[PBEsol+DMFT] half-Heusler TiIrAs, -0.5% biaxial strain in the (001) plane: largest lasting moment of a d shell in the paramagnet = 0.000 μB, largest instantaneous moment of a d shell = 1.540 μB
[GGA-PBEsol] HgSc₄Sb₄S (space group R3m, rhombohedral): volume = 32.7 Å³/atom
[HSE] KPN₂ (space group Fd3̄m, cubic), on the lattice of RbPN2: mean distance to the nearest neighbour = 1.985 Å, mean distance from the K site to its 20 nearest neighbours = 3.148 Å
[r²SCAN] FeCo2NiB2 (space group Fmm2): density of states within about 0.4 eV of the Fermi level = 0.608 states/eV per atom, spin polarisation near the Fermi level = -60.18 %, largest spin moment on one atom = 2.598 μB
[r²SCAN] TiNbO₄ (space group I4̄m2, tetragonal), -1% uniaxial strain along [001]: density of states within about 0.2 eV of the Fermi level = 0.412 states/eV per atom, spin polarisation near the Fermi level = 74.55 %, largest spin moment on one atom = 0.432 μB, energy relative to the unstrained cell = 0.415 meV/atom, uniaxial stress, positive in tension = -1.151 GPa
[DFT-LDA] As₄Te₃ (space group R3̄m, rhombohedral), at 1.5 GPa: density of states within about 0.2 eV of the Fermi level = 0.104 states/eV per atom
[HSE] LaCuSnS₃ (space group P2₁/m, monoclinic) (remark: doubtful: this method may have relaxed the cell to another structure than the given one): volume = 24.8 Å³/atom
[r²SCAN] GeSi₈C (space group R3m, rhombohedral), +1.5% biaxial strain in the (10-10) plane, other dimensions held (remark: without LO-TO splitting): highest zone-center phonon = 717 cm-1
[PET-OMAD-S (machine-learned potential)] Tl₄As₃Bi (space group Amm2, orthorhombic): lowest optical phonon at the zone centre (negative if imaginary) = 12.74 cm⁻¹
[TASK] ScInN₂ (space group Pmmn, orthorhombic): hole mass (harmonic mean over directions) = 0.578 m_e
[r²SCAN] AlB₂P₃ (space group P3m1, trigonal), at 12 GPa: volume = 13.3 Å³/atom
[DD-RSH-CAM] ScAl5N6 (space group P-4m2), +1.6% biaxial strain in the (110) plane: calculated band gap = 4.57 eV
[SevenNet-0 (machine-learned potential)] AgCuAl₂ (space group Cm, monoclinic): volume = 15.2 Å³/atom
[optB88-vdW] IrGe (space group P213): lowest optical phonon at the zone centre (negative if imaginary) = 73.73 cm⁻¹
[PBE0] TiVSn2O8 (space group Immm): shear modulus (Hill average) = 117.8 GPa, Young's modulus (Hill average) = 303.3 GPa, highest zone-centre vibration of the computed cell = 810.5 cm⁻¹, largest spin moment on one atom = 0.872 μB, Poisson's ratio (Hill average) = 0.287, longitudinal speed of sound in a polycrystal = 8.209 km/s
[MACE-MPA-0 (machine-learned potential)] MgGeS₃ (space group R3̄, rhombohedral) (remark: without LO-TO splitting): highest zone-center phonon = 326 cm-1
[DFT-LDA] AlAsSiSe (space group P3m1, trigonal) (remark: doubtful): mean electronic relative permittivity = 9.201, long-wavelength refractive index (mean over directions) = 3.033
[N12] ScSbSe3 (space group P21/m): hole mass (harmonic mean over directions) = 0.451 m_e
[SCAN0] Na₃Ag₂AuF₆ (space group C2/m, monoclinic) (remark: doubtful: it includes the strain energy of another functional's geometry): energy of mixing from NaAgF2 and NaAuF2 in the C2/m structure = -15.57 meV/atom
[r²SCAN] TiVAlN (space group P6̄m2, hexagonal): density of states within about 0.2 eV of the Fermi level = 0.622 states/eV per atom
[r2SCAN+rVV10] TaNb₆Pd (space group I4/mmm, tetragonal): density of states within about 0.2 eV of the Fermi level = 0.766 states/eV per atom
[SCAN] Al₄N₂AsSb (space group Pmm2, orthorhombic): density of states within about 0.4 eV of the Fermi level = 0.173 states/eV per atom
[GGA-PBEsol] MgAl₂Se₄ (space group I4̄2m, tetragonal), +1.5% biaxial strain in the (001) plane: lowest optical phonon at the zone centre (negative if imaginary) = 87.47 cm⁻¹, mean electronic relative permittivity = 5.755, long-wavelength refractive index (mean over directions) = 2.399, birefringence (extraordinary less ordinary index) = -0.088
[MACE-MPA-0 (machine-learned potential)] Ti₄NbCo (space group P4/mmm, tetragonal) (remark: doubtful: it relaxed to a cell whose proportions differ from the given one's by over 8%): formation energy = -0.10 eV/atom